{"compound": "non-crystalline In–Ga–Zn oxide with [In]:[Ga]:[Zn] = 2:3:1", "system": "O atom (bonded to 1 In, 1 Ga and 1 Zn at 1.84 to 2.06 Å), defect-free, melt-quenched sample 8", "method": "HSE06 on r²SCAN geometries", "remark": "such values missed their lab check; a learned potential made the glass", "oxygen-17 quadrupolar coupling C_Q [MHz]": 5.78}
{"compound": "fluorine interstitial defect in amorphous In-Ga-Zn oxide of metal composition In:Ga:Zn = 1:2:1", "system": "site where it relaxes to a fluoride ion in the -1 charge state, F coordinated to Ga (1.87 Å) and In (2.18 Å), Fermi level at the CBM, relative to ½F2", "method": "DD-PBE0", "remark": "a learned potential made the glass; not checked against measurements; one site in one model; may include the glass's own relaxation; includes a lasting rearrangement of the glass", "charged-state formation energy (q = -1) [eV]": -4.47}
{"compound": "beta-silicon nitride", "space_group": "P63/m", "system": "Sr_{Si} defect, -2 charge state, Sr relaxes to an interstitial-like position next to the vacated site", "method": "PBEsol", "remark": "its small supercell probably lowers the symmetry", "Sr self-force constant along the softest principal axis [eV/Å²]": 6.1, "on-site force constant of Sr along the intermediate principal axis [eV/Å²]": 10.3, "on-site IFC of Sr (stiffest axis) [eV/Å²]": 20.0}
{"compound": "elementary step *BF → *B + *F on Rh(100)", "method": "rev-vdW-DF2", "remark": "this method missed its lab check", "barrier height from the adsorbed reactant to the transition state [eV]": 1.72}
{"compound": "ScAl7N8 (scandium aluminum nitride)", "space_group": "Cm", "system": "Re_{Al} defect, ordered alloy, Wyckoff position 2a, coordinated by 4 N at an average distance of 1.91 Å", "method": "r²SCAN with HSE06 band edges", "remark": "spin-orbit coupling matters here, and is left out; less sure for a partly filled d or f shell; the host's gap may be too narrow", "transition level ε(-/2-) measured from the VBM [eV]": 4.71, "transition level ε(-/2-) measured down from the CBM [eV]": 0.64}
{"compound": "Si(100)-(2×1), with one Br on each dimer atom", "system": "etch step (*Si)2(*SiBr)SiBr + HF(g) → (*Si)2SiBrF + *SiHBr (HF breaking the Si-Si dimer bond), 1.18 nm² cell", "method": "rev-vdW-DF2//r²SCAN+rVV10", "remark": "r2SCAN+rVV10 missed its lab check on barriers", "intrinsic activation barrier (referenced to the adsorbed reactants) [eV]": 1.83, "ΔE_TS vs. isolated reactants [eV]": 1.65, "ΔE‡_rev [eV]": 1.81, "overall forward barrier (maximum energy rise between any two states in reaction order) [eV]": 1.83}
{"compound": "Mn substituting for Ru at the coincidence interface of RuAl(110) with Ti(0001)", "system": "substituting on the most open Ru site, one solute atom per 1.26 nm², matched at 10:18 surface cells, rotated by 5.3°, Ti strained by -2.2% and -4.2%", "method": "r²SCAN", "remark": "not checked against measurements; an idealized interface, with no sites tried inside the Ti", "bulk-to-segregation-site energy difference for the solute, substitutional in bulk RuAl as reference (negative = exothermic segregation) [eV]": 0.66}
{"compound": "rhodium interstitial in amorphous SrTiO3", "system": "q = 0 e, averaged over the simulation cells", "method": "r²SCAN", "remark": "a learned potential made the glass", "QTAIM charge of Rh at the start of migration [e]": 0.07, "initial-state total magnetic moment for migration [μB]": 1, "nearest-neighbor distance of Rh in the initial state of migration [Å]": 2.03, "distortion energy of the amorphous matrix in the initial state of migration [eV]": 1.24}
{"compound": "non-crystalline In–Ga–Zn oxide with [In]:[Ga]:[Zn] = 10:1:1", "system": "In atom (bonded to 6 O; 3.30 Å from the defect) at interstitial H (charge +1; as a hydroxyl; nearest metals In at 2.7 Å, In at 2.7 Å, In at 2.9 Å, Zn at 3.1 Å and In at 3.1 Å)", "method": "HSE06 on r²SCAN geometries", "remark": "such values missed their lab check, which had only other elements; a learned potential made the glass", "¹¹⁵In quadrupolar coupling constant C_Q [MHz]": -179}
{"compound": "an intermediate of the gas-phase ligand exchange Ru(CH2CHCH2)2(cod) + AlCl3 → Ru(CH2CHCH2)(cod)Cl + Al(CH2CHCH2)Cl2", "system": "singlet, with both the old and the new bonds; cod: 1,5-cyclooctadiene", "method": "ωB97X-D3(BJ)", "ruthenium–carbon distance for the bond that the reaction cleaves [Å]": 2.40, "ruthenium-carbon bond order from Mayer analysis for the bond that the reaction breaks": 0.83, "aluminum–chlorine distance for the bond that the reaction cleaves [Å]": 2.25, "aluminum-chlorine bond order from Mayer analysis for the bond that the reaction breaks": 0.69, "Ru–Cl distance (bond formed in the reaction) [Å]": 2.47, "ruthenium-chlorine bond order from Mayer analysis for the bond that the reaction forms": 0.55}
{"compound": "hydroxyl-covered β-phase Ga2O3(010), terminal OH 5.8 nm⁻², bridging OH 5.8 nm⁻²", "system": "etch step *Ga + *OH + HI(g) → *Ga-I + H2O(g) (HI turning OH into H2O), 1.37 nm² surface cell", "method": "HSE06-D3(BJ)//r²SCAN+rVV10", "remark": "not checked against measurements", "ΔE_ads prior to reaction (< 0 when bound) [eV]": -0.46, "relative energy of the separated products (separated reactants = 0) [eV]": -0.24, "ΔE_r for the most favorable site identified (isolated reactants → isolated products) [eV]": -0.93, "relative energy of the adsorbed product state (separated reactants = 0) [eV]": -1.50}
{"compound": "amorphous In2O3", "system": "In atom (bonded to 6 O; 3.45 Å from the defect) at interstitial H (charge -1; as H on metal; nearest metals In at 1.7 Å, In at 3.1 Å, In at 3.1 Å, In at 3.2 Å and In at 3.5 Å)", "method": "r²SCAN", "remark": "such values missed their lab check, which had only other elements; a learned potential made the glass; usually not the lowest form at this charge; includes a lasting rearrangement of the glass; the sign means little, as η is near 1", "¹¹⁵In quadrupolar coupling constant C_Q [MHz]": 127, "quadrupole asymmetry parameter η": 0.98}
{"compound": "short-circuited TiN(111)/Al0.67Sc0.33N(0001)/TiN(111) capacitor with a wurtzite film and Ti-terminated electrodes", "system": "8 cation planes thick, ordered alloy with zigzag chains of the rarer cation, rock-salt TiN strained to fit the film, abrupt single-domain model, with Sc in place of all the outermost cations at its top interface, polarized away from the top interface", "method": "r²SCAN+rVV10", "remark": "not checked against measurements; the electrode is strained by up to 5.6%; carriers spilled into the film in r2SCAN+rVV10, so barriers and fields reflect a pinned band edge, not the interface", "out-of-plane electric field in the film (negative when opposite to the polarization) [MV/cm]": 14.4}
{"compound": "α-cristobalite SiO2(101) with 4.9 single silanols per nm²", "system": "reaction O-V(NMe2)3* + H2O → O-V(NMe2)2(OH)* + HNMe2 (co-reactant's ligand exchange; following O-H* + V(NMe2)4 → O-V(NMe2)3* + HNMe2; the grafted V is bonded to one O of the surface), 1.63 nm² cell", "method": "ωB97M-V//r²SCAN+rVV10", "remark": "r2SCAN+rVV10 missed its lab check on barriers; the reference surface isn't in its lowest form; the reference surface relaxed to a lower form", "transition-state energy relative to the adsorbed state [eV]": 0.34, "energy of the transition state above the separated reactants [eV]": -0.18, "barrier for the back reaction of the adsorbed products [eV]": 0.63, "E_a,overall incl. desorption (largest energy increase from any state to a later one) [eV]": 0.64}
{"compound": "reaction Co(iPr-dad)2* → Co(CH3CH(CH3)NCHCNCH(CH3)CH3)(iPr-dad)* + H* on Co/Si-terminated CoSi2(110)", "system": "iPr-dad: 1,4-diisopropyl-1,4-diazabutadiene", "method": "harmonic transition-state theory on RPBE//rev-vdW-DF2", "remark": "the reactant is unbound in this method, so this means little", "log10(k_f/s⁻¹) at 200 °C": 1.5, "log10(k_f/s⁻¹) at 300 °C": 3.3, "log10(k_f/s⁻¹) at 400 °C": 4.6}
{"compound": "boron nitride", "space_group": "F-43m", "system": "N PKA, [-0.2 -1 -0.57] recoil in a 184-atom cell at 0 K, 4-fold B coordination, launched 29° from the vector to a bonded neighbour, initial line of flight passing 0.8 Å from the B atom 1.4 Å ahead", "method": "PBEsol molecular dynamics", "remark": "not checked against measurements", "threshold displacement energy for any permanent damage [eV]": 31.1}